Calculated properties

Formula; Functional; Remark; Segregation energy from the same defect in bulk CuAl2 (negative if bound) [eV]
diffusion of the Cu self-interstitial along the (112)[1-10] symmetric tilt grain boundary in θ-CuAl2; r²SCAN; not checked against measurements; -1.24